Computed values

With HSE06, we obtain for O vacancy close to the Si(110)/SiO2 interface (a-SiO2, 0.9 Å from interface 2, 2-Si-bonded site, E_F at Si VBM, chemical potential from the O2 molecule) (remark: one site in one model; not checked against measurements) a defect formation energy in charge state 0 of 5.10 eV.